## Ba3SrSc2Nb2O12 (P4mm)
GGA-PBE results
remark: doubtful: the cell and its end members may not have kept one structure
energy of mixing from Ba2ScNbO6 and Sr2ScNbO6 in the P4/mmm structure: 0.567 meV/atom